| crystal | symmetry | functional | result |
|---|---|---|---|
| lanthanum gold oxide (LaAuO) | P4/nmm | r²SCAN | mean on-site force constant Φii of La 182 N/m; mean on-site force constant Φii of Au 29 N/m; mean on-site force constant Φii of O 136 N/m |
| manganese indium chromium selenide (MnInCr₄Se₈) | F4̄3m | r²SCAN | mean on-site force constant Φii of Mn 91 N/m; mean on-site force constant Φii of In 122 N/m; mean on-site force constant Φii of Cr 146 N/m; mean on-site force constant Φii of Se 117 N/m |